Q: What does r²SCAN+rVV10 give for La5 Pd1 Te2 (Pbam)?
A: The formation energy is -1.1 eV/atom.